Simulation summary

DFT-PBE predicts that rhombohedral scandium aluminate (ScAlO3) [R32] (ordering with R3 symmetry, 43% of pairs unlike) has a density of 3.853 g/cm³ and a mean distance to the nearest neighbour of 1.972 Å. Measurements on ScAlO3 (perovskite, Pnma) find a density of 4.28 g/cm³.

DFT-PBE gives tetragonal AgAsSe2 [P4/mmm] a density of 6.617 g/cm³, a mean distance to the nearest neighbour of 2.729 Å, a lattice constant a of 3.958 Å, a lattice constant c of 5.458 Å and a mean distance from the As site to its 6 nearest neighbours of 2.776 Å.

DFT-PBEsol predicts that monoclinic lithium iron(III) oxide (LiFeO2) [C2/m] has a density of 4.641 g/cm³, a mean distance to the nearest neighbour of 1.936 Å, a lattice constant a of 5.269 Å, a lattice constant b of 2.731 Å, a lattice constant c of 5.143 Å and a β of the conventional cell of 113.6 °. In the lab, LiFeO2 (cubic, Fm-3m) shows a density of 4.368 g/cm³ (single crystal).

DFT-PBEsol gives Co3Sn2Se2 [R-3m] a density of 8.472 g/cm³, a mean distance to the nearest neighbour of 2.383 Å, a lattice constant a of 5.346 Å, a lattice constant c of 13.60 Å and a mean distance from the Se site to its 3 nearest neighbours of 2.253 Å.

DFT (r2SCAN) gives Cd4S2TeSe [P1] a density of 5.238 g/cm³, a mean distance to the nearest neighbour of 2.597 Å, a lattice constant a of 7.476 Å, a lattice constant b of 7.483 Å and a lattice constant c of 8.652 Å.

DFT-PBEsol predicts that hexagonal LaEuRu4Al6 [P6/mmm] has a density of 6.791 g/cm³, a mean distance to the nearest neighbour of 2.654 Å, a lattice constant a of 5.497 Å, a lattice constant c of 8.009 Å and a mean distance from the La site to its 18 nearest neighbours of 3.328 Å.

DFT-PBE predicts that cubic Hf3NbN4 [Pm-3m] has a density of 12.41 g/cm³, a mean distance to the nearest neighbour of 2.254 Å, a lattice constant a of 4.507 Å and a mean distance from the Hf site to its 6 nearest neighbours of 2.254 Å.

DFT-PBEsol predicts that hexagonal sodium fluoride (NaF) [P63/mmc] has a density of 2.318 g/cm³, a mean distance to the nearest neighbour of 2.247 Å, a lattice constant a of 3.893 Å, a lattice constant c of 4.585 Å and a mean distance from the Na site to its 4 nearest neighbours of 2.259 Å. In the lab, NaF (cubic, Fm-3m) shows a density of 2.804 g/cm³ (single crystal, 300 K).

DFT-PBE gives rhombohedral WMo [R-3m] a density of 14.20 g/cm³, a mean distance to the nearest neighbour of 2.723 Å, a lattice constant a of 2.997 Å, a lattice constant c of 12.62 Å and a shortest distance from W to another atom of 2.723 Å.

DFT (LDA) predicts that orthorhombic Zr3MoN2 [Imm2] has a density of 7.482 g/cm³, a mean distance to the nearest neighbour of 2.130 Å, a lattice constant a of 4.266 Å, a lattice constant b of 4.531 Å, a lattice constant c of 9.131 Å and a mean distance from the Zr site to its 3 nearest neighbours of 2.203 Å.

DFT-PBEsol gives tetragonal CdZnS2 [P-4m2] a density of 4.605 g/cm³, a mean distance to the nearest neighbour of 2.380 Å, a lattice constant a of 3.928 Å, a lattice constant c of 5.654 Å and a shortest distance from Cd to another atom of 2.508 Å.

PBE+D3(BJ) predicts that monoclinic WSeTe [Pm] has a density of 9.662 g/cm³, a mean distance to the nearest neighbour of 2.633 Å, a lattice constant a of 6.035 Å, a lattice constant b of 3.380 Å, a lattice constant c of 13.17 Å and a β of the conventional cell of 92.31 °.

DFT-PBE gives tetragonal CoPtCu [I4mm] a density of 13.48 g/cm³, a mean distance to the nearest neighbour of 2.567 Å, a lattice constant a of 2.708 Å, a lattice constant c of 10.67 Å and a mean distance from the Pt site to its 12 nearest neighbours of 2.667 Å.

DFT-PBEsol predicts that MgCu3S2Se2 [P3m1] has a density of 4.642 g/cm³, a mean distance to the nearest neighbour of 2.281 Å, a lattice constant a of 3.774 Å, a lattice constant c of 12.67 Å and a mean distance from the Cu site to its 4 nearest neighbours of 2.316 Å.

DFT-PBEsol gives tetragonal InSi2PO8 [I-4m2] a density of 4.714 g/cm³, a mean distance to the nearest neighbour of 1.698 Å, a lattice constant a of 6.243 Å, a lattice constant c of 5.965 Å and a mean distance from the P site to its 8 nearest neighbours of 1.994 Å.

DFT-PBE gives trigonal InAlAs2 [P3m1] a density of 4.584 g/cm³, a mean distance to the nearest neighbour of 2.532 Å, a lattice constant a of 4.199 Å, a lattice constant c of 6.920 Å and a mean distance from the In site to its 4 nearest neighbours of 2.637 Å.

DFT-PBE predicts that monoclinic stannous oxide (SnO) [C2/m] has a density of 5.728 g/cm³, a mean distance to the nearest neighbour of 2.207 Å, a lattice constant a of 13.83 Å, a lattice constant b of 3.927 Å, a lattice constant c of 7.392 Å and a β of the conventional cell of 103.5 °. When SnO (tP4, P4/nmm) is measured, the density is 6.45 g/cm³.

r2SCAN+D3(BJ) predicts that 2H-niobium ditelluride has a density of 7.085 g/cm³, a mean distance to the nearest neighbour of 2.797 Å, a lattice constant a of 3.681 Å, a lattice constant c of 13.91 Å and a mean distance from the Te site to its 3 nearest neighbours of 2.797 Å. In the lab, NbTe2 (hexagonal) shows a density of 7.6 g/cm³ (298 K).

DFT-PBE predicts that tetragonal pentaniobium trisilicide (Nb5Si3) [I4/mcm] has a density of 7.031 g/cm³, a mean distance to the nearest neighbour of 2.573 Å, a lattice constant a of 6.597 Å, a lattice constant c of 11.91 Å and a mean distance from the Nb site to its first shell of neighbours of 2.876 Å. In the lab, it shows a density of 7.2 g/cm³ (β, tetragonal, from X-rays) and a = 10, c = 5.07 Å (β, W5Si3 type).

DFT (r2SCAN) predicts that trigonal InGa3As4 [P3m1] has a density of 5.356 g/cm³, a mean distance to the nearest neighbour of 2.478 Å, a lattice constant a of 4.071 Å, a lattice constant c of 13.47 Å and a mean distance from the As site to its 4 nearest neighbours of 2.505 Å.

DFT-PBE predicts that monoclinic PdCo3Ge4 [Pm] has a density of 8.461 g/cm³, a mean distance to the nearest neighbour of 2.377 Å, a lattice constant a of 5.440 Å, a lattice constant b of 3.349 Å, a lattice constant c of 6.180 Å and a β of the conventional cell of 90.53 °.

DFT-PBE gives CsTlF3 [Fm-3m] (+1.6% biaxial strain in the (110) plane) a density of 5.594 g/cm³, a mean distance to the nearest neighbour of 2.489 Å, a shortest distance from F to its first shell of neighbours of 2.202 Å, a longest distance from F to its first shell of neighbours of 2.218 Å and a strain normal to the (110) plane of -1.686 %.

DFT (LDA) predicts that monoclinic YIn2AlN4 [P2/m] has a density of 7.059 g/cm³, a mean distance to the nearest neighbour of 2.191 Å, a lattice constant a of 5.520 Å, a lattice constant b of 3.261 Å, a lattice constant c of 5.564 Å and a β of the conventional cell of 109.4 °.

DFT-PBEsol predicts that tetragonal SiZrO4 [P-4m2] has a density of 5.065 g/cm³, a mean distance to the nearest neighbour of 1.887 Å, a lattice constant a of 3.324 Å, a lattice constant c of 5.439 Å and a mean distance from the Si site to its 4 nearest neighbours of 1.822 Å. As measured, SiZrO4 (zircon, I41/amd) has a density of 4.68 g/cm³ (298 K, approximate).